First-principles data

Formula & Space group & System & Theory & Density of states within about 0.2 eV of the Fermi level [states/eV per atom] & Mean Fermi velocity [10⁵ m/s] \\
\hline
hexagonal ordered Ta0.5Nb0.5C & P-6m2, hexagonal & +3% shear strain between [11-20] and [1-100] & rev-vdW-DF2 & 0.811 & 3.418 \\